Within PBEsol, rhombohedral BiAlO3 [R3c] is found to have a calculated bandgap energy of 2.8 eV.

Within r2SCAN, monoclinic ordered NiGe0.25Si0.75 [P2_1] (at 4 gigapascals) is found to have a calculated bandgap energy of 0.0 eV.